DFT results

Crystal; Space group; System; Functional; Remark; Result
TiNb3O6; R-3; (21-31) surface; r2SCAN+U+rVV10; -; surface energy σ 1.35 J/m2
NdFe6Ga6; Immm; -; r2SCAN; 4f moments left out; "largest atomic magnetic moment 2.54 μ_B; magnetization 0.83 T; magnitude of the spin polarisation of the Fermi-level density of states 22 %; energy gain of the FM state over the most stable alternative spin configuration 16 meV per magnetic atom"
Ni6O7 (nickel oxide); P-1; -; r2SCAN; -; "crystallographic density Dx 6.32 g cm⁻³; decomposition energy (negative if stable) 49 meV per atom; energy of cohesion 4.78 eV per atom"
bismuth diselenide (BiSe2); C2/m; -; r2SCAN+rVV10; -; volume 27.9 Å3/atom